Relaxed structures from a DFT study of a free-standing (101) film of 6 cation layers cut from tetragonal (P42/nmc) ZrO2; indexed on a 3.6 × 3.6 × 5.2 Å cell, bare, doped with 1 Ta for Zr and 1 N for O per 45 Å² cell

They can include metastable forms, forms that only their symmetry keeps from distorting, and reference structures, such as a clean host or a free molecule. Many lattices were held, and may come from another functional. Learned potentials proposed many of the starting structures, and made any amorphous part.

A film (1 N, 47 O, 1 Ta and 23 Zr atoms), relaxed in r2SCAN+rVV10:
72
Lattice="7.1895 0 0 3.5947 6.3247 0 0 0 30.7" pbc="T T F"
O 3.573 0.193 7.018
O 7.154 0.191 7.019
O 5.405 3.692 7.225
O 9 3.687 7.227
Zr 3.601 4.638 7.843
Zr 7.194 4.64 7.839
Zr 1.844 1.387 7.962
Zr 5.44 1.374 7.959
O 3.622 2.263 8.529
O 7.214 2.265 8.527
O 5.386 5.831 8.774
O 8.978 5.825 8.781
O 3.598 4.419 9.928
O 7.185 4.419 9.929
O 1.818 1.639 10.183
O 5.417 1.635 10.187
Zr 3.618 2.531 10.781
Zr 7.211 2.535 10.781
Zr 5.416 5.655 10.83
Zr 9.003 5.661 10.839
O 3.611 0.21 11.41
O 7.213 0.205 11.417
O 5.396 3.765 11.687
O 8.992 3.768 11.681
O 3.585 2.327 12.868
O 7.198 2.337 12.876
O 5.423 5.907 13.178
O 9.001 5.922 13.167
Zr 7.213 0.454 13.732
Zr 3.615 0.466 13.775
Zr 5.423 3.628 13.773
Zr 9.027 3.595 13.76
O 3.618 4.461 14.333
O 7.235 4.46 14.367
O 5.362 1.751 14.645
O 1.809 1.724 14.66
O 7.118 0.249 15.78
O 3.585 0.273 15.873
O 9.061 3.868 16.135
O 5.413 3.956 16.112
Zr 5.472 1.521 16.692
Zr 1.87 1.617 16.742
Zr 7.258 4.684 16.703
Zr 3.641 4.771 16.747
O 7.221 2.424 17.167
O 3.707 2.429 17.349
O 9.028 5.986 17.653
O 5.197 6.14 17.683
O 6.955 4.473 18.711
O 3.571 4.489 18.916
O 5.479 1.908 19.041
O 1.882 2.326 18.968
Ta 3.731 2.61 19.577
Zr 5.448 5.713 19.699
Zr 9.099 6.004 19.739
O 3.581 0.542 19.756
Zr 7.27 2.751 19.81
N 7.366 0.538 20.287
O 5.265 3.821 20.649
O 8.583 4.279 20.756
O 3.215 2.455 21.447
O 5.345 0.293 21.925
O 5.669 6.033 21.919
O 7.095 2.64 21.955
Zr 7.411 0.591 22.35
Zr 8.937 3.769 22.688
Zr 5.536 3.95 22.715
Zr 3.649 0.92 22.829
O 3.549 4.858 23.044
O 1.781 1.824 23.493
O 7.319 4.816 23.485
O 4.804 2.337 23.682

A film (1 N, 47 O, 1 Ta and 23 Zr atoms), relaxed in r2SCAN+rVV10:
72
Lattice="7.1895 0 0 3.5947 6.3247 0 0 0 30.7" pbc="T T F"
O 6.669 6.091 6.991
O 7.172 0.317 7.093
O 9.163 3.593 7.211
O 5.387 3.534 7.575
Zr 1.917 1.152 7.908
Zr 7.391 4.463 7.943
Zr 3.593 4.685 7.976
Zr 5.7 1.494 8.183
O 7.466 2.364 8.75
O 8.972 5.795 8.684
O 3.654 1.74 8.774
O 4.973 5.949 9.141
O 3.19 4.092 9.903
O 7.171 4.599 9.99
O 5.661 1.504 10.295
Zr 9.102 5.615 10.829
O 1.834 1.621 10.906
Zr 3.796 2.397 10.934
Zr 7.288 2.725 11.012
Zr 5.583 5.775 11.132
O 3.868 0.275 11.7
N 5.399 3.757 11.779
O 3.599 6.079 11.793
O 8.645 4.011 12.046
O 6.916 2.144 12.994
O 3.529 2.489 13.032
O 5.59 5.867 13.376
Ta 5.473 3.613 13.736
O 9.024 5.897 13.874
Zr 7.338 0.389 13.954
Zr 3.7 0.635 13.991
Zr 9.124 3.73 14.046
O 7.091 4.178 14.616
O 3.86 4.472 14.573
O 1.786 1.756 14.791
O 5.185 2.006 14.894
O 3.556 0.267 16.011
O 7.15 0.361 16.025
O 9.063 3.969 16.255
O 5.416 3.883 16.689
Zr 1.825 1.583 16.909
Zr 5.428 1.671 16.968
Zr 3.646 4.818 16.986
Zr 7.235 4.753 16.953
O 7.283 2.48 17.534
O 3.562 2.431 17.554
O 5.351 6.111 17.849
O 8.982 6.067 17.837
O 3.585 4.63 19.041
O 7.184 4.643 19.032
O 5.425 1.896 19.259
O 1.816 1.85 19.367
Zr 3.615 2.731 19.885
Zr 7.221 2.748 19.893
Zr 5.421 5.887 19.946
Zr 9.013 5.866 19.925
O 3.641 0.447 20.531
O 7.198 0.439 20.537
O 5.383 3.987 20.795
O 8.971 3.993 20.79
O 3.571 2.577 21.943
O 7.177 2.576 21.945
O 9.015 6.133 22.207
O 5.425 6.156 22.178
Zr 3.661 0.701 22.765
Zr 7.245 0.696 22.763
Zr 5.392 3.77 22.875
Zr 8.985 3.766 22.878
O 3.612 4.722 23.492
O 7.193 4.719 23.494
O 1.746 1.893 23.709
O 5.343 1.89 23.699

A film (1 N, 47 O, 1 Ta and 23 Zr atoms), relaxed in r2SCAN+rVV10:
72
Lattice="7.1895 0 0 3.5947 6.3247 0 0 0 30.4" pbc="T T F"
O 3.633 0.236 6.987
O 7.199 0.242 7.014
O 5.36 3.738 7.201
O 8.975 3.727 7.207
Zr 3.584 4.678 7.817
Zr 7.174 4.687 7.826
Zr 1.732 1.437 7.943
Zr 5.336 1.41 7.935
O 3.56 2.293 8.531
O 7.151 2.331 8.483
O 5.407 5.876 8.75
O 8.968 5.864 8.761
O 3.59 4.469 9.894
O 7.174 4.463 9.924
O 1.742 1.677 10.159
O 5.381 1.672 10.162
Zr 3.564 2.57 10.757
Zr 7.153 2.582 10.757
Zr 5.366 5.699 10.81
Zr 8.963 5.701 10.818
O 3.568 0.283 11.345
O 7.165 0.218 11.448
O 5.345 3.801 11.655
O 9 3.802 11.654
O 7.169 2.386 12.817
O 3.574 2.361 12.886
O 5.416 5.95 13.145
O 8.912 5.952 13.144
Zr 3.568 0.506 13.719
Zr 7.165 0.478 13.739
Zr 5.369 3.645 13.737
Zr 8.961 3.644 13.737
O 3.57 4.562 14.159
O 7.166 4.445 14.432
O 1.667 1.77 14.639
O 5.478 1.771 14.64
O 3.572 0.373 15.758
O 7.167 0.183 15.908
O 5.237 3.986 16.089
O 9.095 3.985 16.089
Zr 1.784 1.571 16.712
Zr 5.36 1.572 16.712
Zr 7.166 4.798 16.694
Ta 3.571 4.727 16.78
O 7.166 2.537 17.108
O 3.572 2.484 17.263
O 5.519 6.043 17.564
O 8.814 6.043 17.563
N 3.572 4.681 18.682
O 7.167 4.56 18.786
O 1.739 1.857 18.971
O 5.405 1.855 18.972
Zr 3.572 2.746 19.596
Zr 7.166 2.705 19.639
Zr 5.347 5.813 19.669
Zr 8.986 5.814 19.668
O 3.571 0.428 20.228
O 7.167 0.437 20.303
O 5.336 3.929 20.524
O 8.996 3.93 20.524
O 3.572 2.534 21.676
O 7.166 2.568 21.674
O 5.378 6.081 21.906
O 8.955 6.082 21.906
Zr 3.571 0.649 22.446
Zr 7.166 0.673 22.497
Zr 5.37 3.725 22.614
Zr 8.966 3.726 22.614
O 3.572 4.681 23.229
O 7.167 4.669 23.234
O 1.745 1.833 23.413
O 5.399 1.832 23.413

A film (1 N, 47 O, 1 Ta and 23 Zr atoms), relaxed in r2SCAN+rVV10:
72
Lattice="7.1895 0 0 3.5947 6.3247 0 0 0 30.5" pbc="T T F"
O 6.916 0.197 6.983
O 3.56 0.299 7.173
O 5.405 3.835 7.233
O 8.929 3.691 7.306
Zr 3.582 4.722 7.932
Zr 7.137 4.672 7.89
Zr 5.433 1.309 8.004
Zr 1.916 1.562 8.05
O 3.656 2.451 8.547
O 7.181 2.253 8.644
O 5.226 5.94 8.798
O 9.003 5.827 8.892
O 7.082 4.493 9.926
O 3.589 4.488 10.098
O 1.884 1.709 10.212
O 5.335 1.645 10.281
Zr 7.182 2.573 10.82
Zr 3.628 2.602 10.851
Zr 5.378 5.708 10.853
Zr 8.992 5.721 10.989
O 7.22 0.375 11.384
O 3.55 0.184 11.59
O 8.826 3.778 11.734
O 5.491 3.817 11.763
O 3.602 2.437 12.892
O 7.168 2.298 13.031
N 9.124 5.952 13.241
O 5.22 5.976 13.275
Zr 3.612 0.51 13.809
Ta 7.122 0.511 13.78
Zr 5.361 3.648 13.84
Zr 8.986 3.691 13.828
O 7.153 4.575 14.339
O 3.602 4.394 14.558
O 1.929 1.803 14.708
O 5.312 1.768 14.704
O 7.194 0.356 15.736
O 3.608 0.32 15.938
O 5.436 3.883 16.199
O 8.928 3.916 16.182
Zr 1.814 1.607 16.744
Zr 3.592 4.772 16.749
Zr 5.375 1.607 16.786
Zr 7.177 4.779 16.756
O 3.587 2.52 17.33
O 7.197 2.403 17.387
O 5.294 6.048 17.621
O 9.091 6.049 17.638
O 7.175 4.633 18.813
O 3.597 4.602 18.867
O 1.825 1.825 19.122
O 5.37 1.848 19.101
Zr 3.593 2.724 19.705
Zr 7.198 2.713 19.667
Zr 9.017 5.842 19.736
Zr 5.39 5.852 19.733
O 7.195 0.443 20.319
O 3.617 0.387 20.35
O 5.391 3.959 20.595
O 8.954 3.954 20.577
O 7.174 2.558 21.732
O 3.556 2.539 21.753
O 5.395 6.125 21.983
O 9.023 6.092 21.991
Zr 3.652 0.627 22.544
Zr 7.233 0.709 22.573
Zr 5.376 3.741 22.672
Zr 8.983 3.733 22.672
O 3.6 4.665 23.303
O 7.185 4.71 23.28
O 5.362 1.848 23.481
O 1.705 1.869 23.517

A film (1 N, 47 O, 1 Ta and 23 Zr atoms), relaxed in r2SCAN+rVV10:
72
Lattice="7.1895 0 0 3.5947 6.3247 0 0 0 30.4" pbc="T T F"
O 3.643 0.233 6.996
O 7.256 0.231 6.984
O 5.405 3.726 7.198
O 8.986 3.73 7.195
Zr 3.609 4.679 7.816
Zr 7.206 4.675 7.81
Zr 1.762 1.413 7.929
Zr 5.351 1.425 7.932
O 3.584 2.318 8.479
O 7.179 2.293 8.518
O 9.025 5.87 8.745
O 5.413 5.864 8.751
O 3.612 4.459 9.911
O 7.214 4.464 9.89
O 1.808 1.673 10.155
O 5.368 1.675 10.155
Zr 3.586 2.578 10.752
Zr 7.183 2.569 10.751
Zr 5.395 5.7 10.808
Zr 8.987 5.699 10.804
O 7.191 0.276 11.342
O 3.596 0.221 11.435
O 5.427 3.804 11.65
O 8.975 3.804 11.651
O 3.602 2.386 12.813
O 7.196 2.364 12.875
O 5.35 5.958 13.141
O 9.035 5.958 13.141
Zr 3.599 0.483 13.737
Zr 7.192 0.511 13.714
Zr 5.394 3.651 13.731
Zr 8.994 3.652 13.732
O 7.194 4.563 14.157
O 3.599 4.455 14.422
O 1.906 1.781 14.637
O 5.293 1.781 14.636
O 7.193 0.382 15.754
O 3.602 0.194 15.9
O 5.525 3.999 16.087
O 8.863 4.001 16.088
Zr 1.792 1.587 16.707
Zr 5.406 1.586 16.708
Zr 3.599 4.813 16.692
Ta 7.193 4.739 16.777
O 3.599 2.548 17.106
O 7.194 2.501 17.255
O 5.25 6.061 17.561
O 9.142 6.061 17.564
N 7.194 4.697 18.68
O 3.604 4.577 18.782
O 1.835 1.876 18.97
O 5.363 1.879 18.969
Zr 3.599 2.724 19.637
Zr 7.194 2.766 19.594
Zr 5.417 5.833 19.666
Zr 8.969 5.834 19.667
O 7.192 0.446 20.227
O 3.599 0.457 20.299
O 5.429 3.952 20.526
O 8.964 3.952 20.523
O 3.602 2.588 21.673
O 7.201 2.556 21.673
O 5.387 6.108 21.905
O 8.998 6.104 21.906
Zr 7.189 0.673 22.446
Zr 3.594 0.694 22.495
Zr 5.398 3.748 22.615
Zr 8.992 3.747 22.614
O 3.6 4.691 23.233
O 7.193 4.704 23.228
O 1.839 1.857 23.416
O 5.376 1.856 23.413

A film (1 N, 47 O, 1 Ta and 23 Zr atoms), relaxed in r2SCAN+rVV10:
72
Lattice="7.1895 0 0 3.5947 6.3247 0 0 0 30.4" pbc="T T F"
O 3.552 0.282 7.008
O 7.204 0.281 7.007
O 8.981 3.736 7.214
O 5.387 3.825 7.177
Zr 3.591 4.717 7.828
Zr 7.18 4.717 7.828
Zr 5.395 1.423 7.921
Zr 1.8 1.485 7.937
O 3.636 2.366 8.492
O 7.143 2.365 8.493
O 8.978 5.911 8.728
O 5.383 5.888 8.779
O 3.476 4.499 9.929
O 7.294 4.499 9.929
O 1.794 1.784 10.096
O 5.389 1.637 10.184
Zr 3.614 2.595 10.74
Zr 7.164 2.595 10.741
Zr 5.388 5.726 10.805
Zr 8.982 5.723 10.846
O 3.524 0.308 11.382
O 7.251 0.308 11.383
O 5.386 3.838 11.547
O 8.981 3.78 11.812
O 3.757 2.414 12.814
O 7.017 2.414 12.814
O 8.982 6.09 13.018
O 5.388 5.836 13.209
Zr 3.573 0.543 13.696
Zr 7.201 0.544 13.696
Zr 5.387 3.626 13.689
Ta 8.982 3.603 13.793
O 3.459 4.483 14.27
O 7.315 4.482 14.271
N 1.792 1.832 14.47
O 5.388 1.756 14.653
O 3.549 0.306 15.773
O 7.228 0.305 15.773
O 5.387 3.997 15.938
O 8.982 3.893 16.081
Zr 1.792 1.59 16.598
Zr 5.387 1.563 16.684
Zr 3.6 4.767 16.661
Zr 7.174 4.767 16.66
O 3.617 2.481 17.225
O 7.157 2.481 17.225
O 8.983 6.022 17.532
O 5.388 6.026 17.557
O 3.578 4.606 18.736
O 7.198 4.605 18.736
O 1.792 1.847 18.982
O 5.387 1.818 19.016
Zr 3.584 2.707 19.576
Zr 7.189 2.707 19.576
Zr 5.388 5.836 19.633
Zr 8.982 5.833 19.643
O 3.583 0.407 20.232
O 7.192 0.408 20.232
O 5.387 3.949 20.477
O 8.982 3.945 20.491
O 3.594 2.54 21.634
O 7.18 2.54 21.635
O 5.388 6.096 21.898
O 8.983 6.106 21.879
Zr 3.591 0.665 22.454
Zr 7.188 0.665 22.454
Zr 5.386 3.729 22.567
Zr 8.981 3.729 22.576
O 3.586 4.676 23.188
O 7.189 4.676 23.188
O 1.79 1.848 23.391
O 5.384 1.848 23.393

A film (1 N, 47 O, 1 Ta and 23 Zr atoms), relaxed in r2SCAN+rVV10:
72
Lattice="7.1895 0 0 3.5947 6.3247 0 0 0 31" pbc="T T F"
O 10.243 6.039 7.011
O 3.563 0.293 7.108
O 5.557 3.581 7.223
O 8.965 3.5 7.62
Zr 5.491 1.09 7.93
Zr 3.795 4.429 7.976
Zr 7.169 4.656 8.007
Zr 2.103 1.467 8.203
O 5.364 5.77 8.703
O 7.234 1.689 8.805
O 3.877 2.34 8.774
O 8.524 5.92 9.173
O 6.712 4.032 9.925
O 3.581 4.574 10.034
O 2.082 1.473 10.301
Zr 5.488 5.58 10.847
O 5.425 1.593 10.949
Zr 7.402 2.36 10.935
Zr 3.71 2.676 11.04
Zr 9.211 5.773 11.204
O 8.961 3.718 11.613
O 0.308 0.318 11.702
O 7.172 5.995 11.814
O 4.946 4.007 12.136
O 3.144 2.055 12.952
O 7.189 2.571 13.047
N 9.237 5.764 13.335
Zr 9.062 3.637 13.793
Zr 3.814 0.346 13.924
Zr 7.22 0.638 13.997
O 5.381 5.912 14.006
Zr 5.563 3.782 14.126
O 5.389 1.772 14.704
O 7.424 4.577 14.777
O 3.581 3.918 14.862
O 1.36 1.999 15.24
O 6.66 0.012 15.956
O 3.53 0.606 16.018
O 5.605 3.815 16.38
Zr 5.475 1.584 16.841
Zr 3.752 4.693 16.905
Ta 1.994 1.798 17.042
O 8.959 3.863 17.044
Zr 7.25 5.022 16.981
O 3.752 2.561 17.598
O 5.361 6.196 17.594
O 7.276 1.973 17.711
O 8.533 6.308 18.078
O 6.667 4.418 18.885
O 3.62 4.893 18.975
O 2.04 1.822 19.229
O 5.398 1.975 19.755
Zr 7.394 2.744 19.84
Zr 5.458 5.953 19.794
Zr 3.654 2.998 20.008
Zr 9.196 6.107 20.061
O 7.422 0.665 20.618
O 8.942 4.108 20.559
O 3.609 0.082 20.732
O 4.933 4.363 21.062
O 3.121 2.416 21.88
O 7.097 2.927 21.861
O 9.221 6.127 22.239
O 1.75 0.007 22.826
Zr 3.78 0.634 22.795
Zr 7.222 1.17 22.887
Zr 9.017 3.902 22.899
Zr 5.412 4.126 23.025
O 5.295 1.985 23.568
O 7.29 4.97 23.58
O 3.577 4.424 23.743
O 8.407 2.358 23.989
